* IrPdB (space group P21/m): r2SCAN heat of formation -0.28 eV atom⁻¹
* In5Sn2 (space group C2/m): r2SCAN heat of formation 0.06 eV atom⁻¹
* Sc6InP2S3 (space group C2/m): r2SCAN heat of formation -1.66 eV atom⁻¹
* Ac2O2Se (space group P-3m1): r2SCAN heat of formation -3.36 eV atom⁻¹